Computed values

wurtzite GaN in P63mc by GW (G0W0@PBE) => calculated electronic band gap 3.1 eV; vs experiment: band gap 3.4 eV (2H)
In8P3As5 in P2 by PBEsol => formation energy per atom -0.2 eV/atom
Al2LaO6Ti in P4/nbm by PBEsol => volume per atom 10 Å³ per atom
NaAu2 in Fd-3m, -1.5% biaxial strain in the (001) plane by PBE (remark: without LO-TO splitting) => highest Γ-point phonon frequency 197 1/cm
Cu2ZnHfS4 in I-4, -1% uniaxial strain along [110] by PBE => average electron effective mass 0.56 m₀
GePt4Si3 in Pm, biaxial ε_∥ = +3%, (001) plane by r2SCAN => longest center-to-vertex distance in the Pt coordination polyhedron 3.105 Å, out-of-plane strain normal to (001) -2.721 %
ClLi4N in R-3m, (0001) plane strained biaxially by -3%, remaining dimensions unchanged by PBE => calculated electronic band gap 1.9 eV
chalcopyrite AgInS2 by optB86b-vdW => average electron effective mass 0.08 m₀
O3SrTi in Amm2 by HSEsol => calculated electronic band gap 3.4 eV; vs experiment: O3SrTi (perovskite): band gap 3.2 eV (indirect, approximate)
Mn2Ta2O7 in Fd-3m, spins ferromagnetic by HSE06 => net spin moment 0.9 μB/atom
MnFePd6 in Fm-3m by LDA => DOS near E_F (about ±0.2 eV) 0.872 states/eV per atom, max. atomic spin moment m_s 3.610 Bohr magnetons
D019 Ti3Sn in P63/mmc, +3% shear strain between [11-20] and [0001] by PBE => calculated electronic band gap 0.0 eV